(010) YScInN3 surface in No. 44, 7.0 Å thick layer; DFT (PBEsol); ⟨dNN⟩: 2.271 angstrom; z_max − z_min of the slab's atomic positions: 4.674 angstrom; shortest nearest-neighbor distance: 2.214 angstrom